Calculated properties

Si vacancy with added 3 H near the interface of SiO2 on Si(001) (model 3), d_int = 3.4 Å (in Si, from interface #1) / HISS (remark: one site in one model; a nearby site is lower; a lower state of another sort isn't counted; includes a wider rearrangement of the stack; not checked against measurements) / E_bind(3 H) referenced to free atoms, positive for binding, q = 0 for both initial and final states: 9.22 eV / binding energy (positive if bound) relative to 3 free H atoms (Fermi level at the VBM of Si): 9.38 eV / binding energy (positive if bound) relative to 3 free H atoms (Fermi level at mid-gap of Si): 9.22 eV
Ga vacancy decorated with 3 H near the a-HfO2/a-InGa3Zn2O8 heterointerface, 3.0 Å into the a-InGa3Zn2O8 from interface 1 / DFT-HSE06 (remark: one site in one model; the defect moves or rebonds away from this site; includes a wider rearrangement of the stack; an unsure charge correction; not checked against measurements) / E_bind(3 H) referenced to free atoms, positive for binding, q = +2 for both initial and final states: 13.00 eV